Simulation summary

With MACE-MPA-0 (machine-learned potential), we obtain for SrBaZr₂O₆ (strontium barium zirconium oxide) (Pmm2) a formation energy per atom of -3.37 eV/atom. Calculations on As1 N1 Sc2 (Cm) with GGA-PBEsol yield a formation energy per atom of -1.38 eV/atom. With rSCAN, we obtain for rutile WO₂ (P4₂/mnm) (remark: doubtful: it includes the strain energy of another functional's geometry) a formation energy per atom of -2.03 eV/atom. When WO2 (P21/c) is measured, the formation enthalpy is -570 kJ/mol (298 K). Calculations on Gd₂O₃ (gadolinium oxide) (Ia3̄) with r2SCAN meta-GGA yield a formation energy per atom of -3.72 eV/atom. When it is measured, the formation enthalpy is -1819.6 kJ/mol, or -3.7718 eV/atom (298.15 K). Calculations on BaSrFe₄Se₆ (barium strontium iron selenide) (Amm2) (spins ferromagnetic) with GGA-PBE yield a formation energy per atom of -0.77 eV/atom. With DFT-LDA, we obtain for TaNbO₅ (tantalum niobium oxide) (Pmn2₁) a formation energy per atom of -3.15 eV/atom. With DFT-LDA, we obtain for FePtNi₂ intermetallic (R3̄m) (remark: doubtful: it includes the strain energy of another functional's geometry) a formation energy per atom of 0.02 eV/atom. Calculations on YNbSi₄ (yttrium niobium silicide) (I4/mmm) with GGA-PBE yield a formation energy per atom of -0.10 eV/atom. Calculations on SrCaNiF6 (Aea2) with PBE+U yield a formation energy per atom of -3.55 eV/atom. Calculations on Ge1 Si2 (Cm) with GGA-PBE (remark: doubtful: it includes the strain energy of another functional's geometry) yield a formation energy per atom of 0.03 eV/atom. Calculations on Br8 Cl2 Sr5 (P4/n) with PET-OMAD-S (machine-learned potential) yield a formation energy per atom of -2.34 eV/atom. Calculations on Ge1 N4 Si2 (I4̄2d) with GGA-PBEsol (remark: doubtful: it includes the strain energy of another functional's geometry) yield a formation energy per atom of -0.83 eV/atom. Calculations on Al3 As1 Sb2 (Imm2) with GGA-PBE yield a formation energy per atom of -0.26 eV/atom. Calculations on YTiAl₂O₆ (yttrium titanium aluminum oxide) (R3) with LAK (remark: doubtful: it includes the strain energy of another functional's geometry) yield a formation energy per atom of -3.32 eV/atom. With GGA-PBEsol, we obtain for Ni3CoN (R3m) (remark: doubtful: it includes the strain energy of another functional's geometry) a formation energy per atom of 0.20 eV/atom. With GGA-PBE, we obtain for HfSnO₄ (hafnium tin oxide) (P2₁2₁2) (remark: doubtful: it includes the strain energy of another functional's geometry) a formation energy per atom of -2.51 eV/atom. With MACE-MPA-0 (machine-learned potential), we obtain for Co₃Fe₂Ni intermetallic (Pmm2) a formation energy per atom of 0.03 eV/atom. Calculations on O4 Sb1 Ta1 (Pmn2₁) with rSCAN (remark: doubtful: it includes the strain energy of another functional's geometry) yield a formation energy per atom of -2.25 eV/atom. Calculations on YMoSi (yttrium molybdenum silicide) (P4/nmm) with RPBE yield a formation energy per atom of -0.53 eV/atom. With GGA-PBEsol, we obtain for YInAl₂As₄ (yttrium indium aluminum arsenide) (P4/mmm) a formation energy per atom of -0.41 eV/atom. Calculations on C3 N3 Ta5 V1 (Imm2) with PET-OMat-S (machine-learned potential) yield a formation energy per atom of -0.70 eV/atom. Calculations on cubic perovskite PbSnO₃ (Pm3̄m) with revTPSS (remark: doubtful: it includes the strain energy of another functional's geometry) yield a formation energy per atom of -1.41 eV/atom. Calculations on Dy₂Fe₁₁Co₆B₃ (dysprosium iron cobalt boride) (R3̄m) with GGA-PBE yield a formation energy per atom of -0.10 eV/atom. Calculations on Fe2Co3Ni3 (P4mm) with GGA-PBE (remark: doubtful: it includes the strain energy of another functional's geometry) yield a formation energy per atom of -0.03 eV/atom.